Computed values

According to optB88-vdW//r2SCAN+rVV10, an inhibitor layer of hexamethyldisilazane (bound by SiMe3(NHSiMe3) → Si2C6H18N* + ½ H2) on Cu (111), bare (1.48 nm² cell) (remark: r2SCAN+rVV10 missed its lab check on layers' densities and losses; the full layer is unfavourable at 200 °C and 100 Pa; this layer may not form) has a coverage-dependent reaction energy per added molecule (2 to 2.7 molecules per nm²) of -0.02 eV and a coverage-dependent reaction energy per added molecule (2.7 to 3.4 molecules per nm²) of 2.08 eV.

According to HSE06-D3(BJ)//r2SCAN+rVV10, an inhibitor layer of butylsilane (bound by SiH3(nBu) + H* → SiC4H11* + H2) on amorphous Al2O3 surface bearing 7.2 OH groups per nm² (1.11 nm² cell) (remark: r2SCAN+rVV10 missed its lab check on layers' densities and losses; one patch of a glass that a learned potential made; sensitive to the site; the slab has a lower form) has a coverage-dependent reaction energy per added molecule (0 to 0.9 molecules per nm²) of -1.56 eV, a coverage-dependent reaction energy per added molecule (0.9 to 1.8 molecules per nm²) of -1.61 eV, a coverage-dependent reaction energy per added molecule (1.8 to 2.7 molecules per nm²) of -1.19 eV and a coverage-dependent reaction energy per added molecule (2.7 to 3.6 molecules per nm²) of -1.15 eV.

At the rev-vdW-DF2 level, an ordered monolayer of the aminosilane C15H35NOSi (O-H* + R-SiMe2(NMe2) → O-SiMe2R* + HNMe2, R = 11-hydroxyundecyl) on α-quartz SiO2(0001) with 9.7 geminal silanols per nm² (remark: not checked against measurements; a small difference, which magnifies errors) shows a differential reaction energy per molecule from 1.95 to 2.44 molecules/nm² (negative = favorable) of -1.2 eV and a differential reaction energy per molecule from 2.44 to 3.25 molecules/nm² (negative = favorable) of -0.4 eV.